With PBEsol0, we obtain for monoclinic PtTiZr2S8 (space group P2/m) an optical absorption threshold at 10 per micron of 2.396 eV, a reflectance at 589 nm of 31.70 %, a RI at 589 nm of 3.576, an optical extinction coefficient at a wavelength of 589 nm of 0.029, a RI at 193 nm of 2.121 and an optical extinction coefficient at a wavelength of 193 nm of 1.591. With r²SCAN, we obtain for the neutral O interstitial (O_i) in InP (In-rich case, periodic cell with 32 atoms) a defect formation energy of -1.23 eV. With optB88-vdW, we obtain for a substitutional Au impurity at the Ti site (AuTi) (15-fold site) in hexagonal Ti5Ge3 (space group P63/mcm) (1 out of 20) a mean density of states in a window of roughly ±0.4 eV centred on EF of 0.772 states/eV per atom. Calculations on the (100) surface of HfNbAu (space group P4/nmm) (8.5 Å film) with r²SCAN (remark: doubtful: the average over energy may be far from the value at the Fermi level itself, and can even change the other way) yield a mean density of states in a window of roughly ±0.2 eV centred on EF of 0.787 states/eV per atom. Calculations on the (11-20) surface of Cs4BeP2 (space group R-3m) (6.0 Å film) with r2SCAN+SOC (remark: doubtful: it includes the strain energy of another functional's geometry) yield a surface energy γ of 0.18 J/m^2. Calculations on NaZnHgGaO4 (space group I-4) with GGA-PBEsol yield a formation enthalpy of -1.39 eV/atom. Calculations on a substitutional In impurity at the Hg site (InHg) (site 4 of 4) in monoclinic Zn3Hg4Te7 (space group Cm) (1 out of 12) with vdW-DF3-opt1 (remark: doubtful) yield a substitution energy of 0.00 eV. Calculations on triclinic Al2HgSeTe3 (space group P1) with HLE16 yield a calculated widest band gap in the vicinity of the Fermi level of 1.672 eV and a calculated electronic gap between occupied and empty levels of 1.672 eV.